Task: estimate the r²SCAN result for Al diffusion along the Σ7 (21-30)[0001] symmetric tilt grain boundary in hcp Ru (remark: this method missed its lab check; may depend on the cell's width).
Answer: activation energy difference relative to bulk diffusion, along the easiest direction -2.27 eV and activation enthalpy of s·δ·Dgb relative to volume diffusion, lowest-energy direction -3.02 eV

Task: estimate the HSE result for Si self-diffusion along the Σ19 (331)[1-10] symmetric tilt grain boundary in diamond-cubic Si (charge state 0) (remark: not checked against measurements; not relaxed in its magnetic state).
Answer: activation energy difference relative to bulk diffusion, along the easiest direction -1.31 eV